Simulation summary

| compound | space group | case | theory | remark | result |
|---|---|---|---|---|---|
| Au5Ag6Cu | Immm | (001) surface, 6.0 Å film | EAM (force field) | - | surface energy γ 1.08 J/m2 |
| (10-10) Cu2FeAlO4 surface | P-3m1 | 7.3 Å film | DFT (PBEsol) | doubtful: the run may have ended in a false, metastable or unconverged electronic or spin state | magnetization M 0.29 μB per atom |
| NbMoS2Se2 | Cm | - | TM | doubtful: it includes the strain energy of another functional's geometry | formation energy -0.95 eV atom⁻¹ |
| Cu3O2F2 | P21/c | (010) surface, 6.0 Å film | HSE06 hybrid DFT | - | ionisation energy 6.97 eV |
| TiRh2 | Cmmm | - | HISS+SOC | - | electronic density of states near the Fermi level (within about 0.2 eV) 0.429 states/eV per atom |
| H4Hg2N2BrCl | Pmm2 | - | r²SCAN+D3(BJ) | - | V/N 15.8 Å³/atom |
| CsAu2P | Cmcm | - | MACE-MPA-0 (machine-learned potential) | - | G_VRH 10.24 GPa; Young's modulus (Voigt–Reuss–Hill average) 27.42 GPa; Poisson's ratio from the Hill-averaged bulk and shear moduli 0.339; isotropic aggregate VP 2.458 km/s; speed of sound (shear waves, polycrystal) 1.212 km/s; ΘD (elastic) 126.0 K |
| ordered CdAs1.25P0.75 | P1 | - | HSE06 hybrid DFT | - | calculated bandgap energy 1.91 eV |
| CdI2-type ZrTe2 | - | Ba(Zr), 1 in 9 | rVV10 | - | electronic density of states near the Fermi level (within about 0.4 eV) 0.365 states/eV per atom |
| (110) In2AsBi surface | I-42d | 6.9 Å film | HSE06 hybrid DFT | - | calculated minimum vertical band gap 0.874 eV |
| FeGe2 | I4/mcm | Sb(Fe), 1 in 8 | PBEsol+DMFT | - | largest screened d-shell local moment in the paramagnetic phase 1.555 μB; instantaneous d-shell moment (maximum over sites) 2.168 μB |
| LiSn7Se8 | I4/mmm | far pair | TM | - | calculated energy separation between the highest filled and lowest empty states 0.000 eV |
| Ti2Co3NiSi2Ge2 | C2 | - | PET-OMat-S (machine-learned potential) | - | G_VRH 57.69 GPa; Young's modulus (Voigt–Reuss–Hill average) 154.6 GPa; Γ-point frequency of the computational cell's topmost phonon branch 455.6 cm^-1; energy relative to the composition-weighted average of Ti2Co3NiSi4 and Ti2Co3NiGe4 in their C222 forms 1.475 meV/atom; Poisson's ratio from the Hill-averaged bulk and shear moduli 0.340; isotropic aggregate VP 6.015 km/s |
| Zr2In | P6_3/mmc | - | LDA (VWN) | - | electronic density of states near the Fermi level (within about 0.2 eV) 1.126 states/eV per atom |
| Ru6NiAl7 | R-3 | Zn substituting for Al (next to 1 Ni and 7 Ru), 1 in 14 | DFT (PBEsol) | - | electronic density of states near the Fermi level (within about 0.4 eV) 0.722 states/eV per atom |
| SrCu7O12 | Im-3 | - | r2SCAN meta-GGA | - | a-axis lattice constant 7.254 Å |
| ScRuGa5 | P4/mmm | - | r²SCAN+SOC | - | electronic density of states near the Fermi level (within about 0.4 eV) 0.350 states/eV per atom |
| KMnCO3F | P-6c2 | - | r2SCAN meta-GGA | not the ground state | calculated maximum gap around the Fermi energy 2.739 eV; calculated energy separation between the highest filled and lowest empty states 2.739 eV |
| (001) Co6Cu surface | C2/m | 7.3 Å film | PBEsol+SOC | - | vacuum work function 4.55 eV |
| YNiCuZn | R3m | - | PET-OMat-S (machine-learned potential) | - | bulk modulus B 80 GPa |
| (001) MoSi2O6 surface | C2/c | 4.9 Å film | HSE06 hybrid DFT | - | surface energy γ 1.75 J/m2 |
| MgSnP | P4/nmm | (100) surface, 17.5 Å film | DFT (PBEsol) | - | electronic density of states near the Fermi level (within about 0.2 eV) 0.236 states/eV per atom |
| TiBiSe2 | P-6m2 | Ti(Bi) (q = 0), 36-atom cell, from the pure elements | DFT (PBEsol) | doubtful | E_form -0.30 eV |
| (11-20) IrCo3Ni surface | R3m | 3.8 Å film | DFT (PBEsol) | - | surface energy γ 2.81 J/m2 |